Simulation summary

* Ca5OSe4 [I-4m2]: HSE06 enthalpy of formation -2.10 eV atom⁻¹
* Al₄P₃As [No. 160], at 6 GPa: r2SCAN minimum optical phonon frequency ω_min at the Γ point (imaginary modes negative) 70.23 1/cm, average lattice thermal conductivity at 300 K 57.20 W m-1 K-1, lattice thermal conductivity perpendicular to the c axis at 300 K 67.49 W m-1 K-1, average lattice thermal conductivity of the isotopically pure crystal at 300 K 57.20 W m-1 K-1
* V₂MoCr [No. 216]: PBEsol computed energy gap 0.00 eV
* SnSi₅P₆ [No. 8]: SevenNet-0 (machine-learned potential) (remark: doubtful: it includes the strain energy of another functional's geometry) enthalpy of formation -0.11 eV atom⁻¹